B2GP-PLYP-D3(BJ)//ωB97X-D3(BJ) gives the reaction Sc(OH)3(g) → Sc(OH)2(g) + OH(g) (remark: not checked against measurements) a bond strength (BDE, 0 K) of 5.45 eV.